DFT results

Crystal  Symmetry  Case  Theory  Remark  Result
wurtzite zinc selenide  P6_3mc, No. 186  Se on the Zn site (Se_{Zn})  r2SCAN with HSE06 band edges  -  FWHM at 300 K of the luminescence from hole capture by a centre of charge -1 0.52 eV
ordered Hf0.5Ti0.5N  P4/mmm, No. 123  Cu at infinite dilution  DFT-r2SCAN  it replaces Ti  E_sol at the solubility limit 1.39 eV; volume difference relative to the pure host 1.0 Å³ per solute atom
Ba2AgMoO6  C2/m  (20-1) surface, ending in half a plane of Ag over BaO2  DFT-r2SCAN  -  mean tensile surface stress (τ11 + τ22)/2 -0.1 N/m
InGa3O6  P-1  Ga vacancy, site 2i at 0.11 0.17 0.71  r2SCAN with HSE06 band edges  -  number of singly occupied orbitals in the -2 charge state 1; number of singly occupied orbitals in the -3 charge state 0.00
cesium tetrathiomolybdate (Cs2MoS4)  Pnma, No. 62  (100) facet, terminated by CsS over CsS2, from the bulk band edges  DFT-HSE06  -  electron affinity (EA) 3.08 eV
NaAlTe2  I4/mcm  (110) surface, ending in half a plane of Na over Te, from the bulk band edges  r2SCAN+rVV10  -  ionization energy 4.09 eV
intermetallic SrMgPdSn2  P4/nmm, No. 129  (101) facet, terminated by Sr over MgSn  DFT-r2SCAN  -  work function Φ 3.12 eV
wurtzite-derived Mg2SbN3  Cmc21  N on Sb's site  r2SCAN with HSE06 band edges  -  free-to-bound emission linewidth at 300 K (electron capture in charge state +1) 0.58 eV
LaBa2SbO6  R-3, No. 148  K replacing Ba (K_{Ba})  r2SCAN with HSE06 band edges  -  ε(0/1−) − Ev 0.89 eV; Ec − ε(0/1−) 4.97 eV
magnesium tin oxide MgSn2O5  Cmcm, No. 63  vacancy on the Sn sublattice (V_{Sn})  DFT-HSE06  -  ε(1+/0) − Ev 1.37 eV; Ec − ε(1+/0) 2.23 eV; ε(0/1−) − Ev 2.31 eV; Ec − ε(0/1−) 1.29 eV; ε(1−/2−) − Ev 2.59 eV; Ec − ε(1−/2−) 1.01 eV
NiAs-type titanium arsenide  -  neutral vacancy on the Ti sublattice (V_{Ti}), titanium-rich environment  DFT-r2SCAN  -  E_f (unrelaxed) 2.44 eV; total magnetic moment change ΔM 0.0 Bohr magnetons
zinc-blende ZnS  -  vacancy–Al complex (V_{Zn}–Al_{Zn})  DFT-HSE06  shallow levels aren't counted  lowest stable charge state -1 e
iodine trichloride (ICl3)  P2_1/c, No. 14  H at an interstitial site (H_{i})  r2SCAN+rVV10 with HSE06 band edges  -  zero-phonon line (ZPL) for electron capture at q = +1 1.57 eV; Franck–Condon shift for electron capture at charge +1 1.20 eV; average phonon energy for electron capture in charge state +1 24 meV; S (Huang–Rhys, lower bound) for e⁻ capture at q = +1 50.3; classical barrier height Eb for radiationless electron capture at defect charge +1 0.03 eV
Li2GeO3  Cmc21  Ge on Li's site, in the growth that favours it most  r2SCAN with HSE06 band edges  further charges may be stable  formation energy at the VBM for charge state +3 -6.28 eV; formation energy at the VBM for charge state +2 -3.69 eV; formation energy at the VBM for charge state +1 -1.51 eV
barium magnesium fluoride (BaMgF4)  Cmc2_1, No. 36  (110) facet, terminated by F over Mg, from the bulk band edges  DFT-HSE06  -  electron affinity (EA) 0.29 eV
aluminum antimonate (AlSbO4)  I4_1md, No. 109  (110) facet, terminated by 2 O over AlSb  DFT-r2SCAN  -  mean tensile surface stress (τ11 + τ22)/2 2.0 N/m